formula	symmetry	system	functional	result	measured
CoFe	#65	6 GPa	DFT (PBEsol)	magnetization M 2.12 μB/atom	CoFe (ordered CsCl type, Pm-3m) at ambient pressure: saturation moment per atom 2.5 μB (298 K, atomically ordered, approximate value)
Ta2Nb2MoRuN6	P-6	-	r2SCAN meta-GGA	N(E) within ~0.4 eV of EF 0.558 states/eV per atom	-
chalcopyrite As2MgSi	-	-	SevenNet-l3i5 (machine-learned potential)	wavenumber of the lowest-lying optical phonon at the Brillouin zone centre (negative if imaginary) 71.66 1/cm	-
Ge2MgO6Zn	#146	uniaxially strained by +2.4% along [11-20]	DFT-LDA	CBM effective mass 0.27 m_e	-
Zr3N	R-3c	-	DFT (PBEsol)	average volume per atom 17.7 Å^3/atom	-
SnC	P63mc	-	WC	average volume per atom 15.9 Å^3/atom	-
BN	-	atomically thin sheet, +2% in-plane biaxial strain	DFT (PBE)	VBM depth below vacuum 5.90 eV	-
AlCCr2 MAX phase	-	3 GPa	DFT-LDA	N(E) within ~0.2 eV of EF 0.761 states/eV per atom	-
C2GeSi3	#156	1.5 GPa	GFN1-xTB (tight binding)	N(E) within ~0.4 eV of EF 0.280 states/eV per atom	-
Li2MnNb2O7	#139	-	PBE+U	average volume per atom 12.1 Å^3/atom	-
MgY4P4O	P-43m	-	r2SCAN+rVV10	average volume per atom 21.4 Å^3/atom	-
C4N2Nb3Ta3	#6	-	r2SCAN meta-GGA	N(E) within ~0.4 eV of EF 0.398 states/eV per atom	-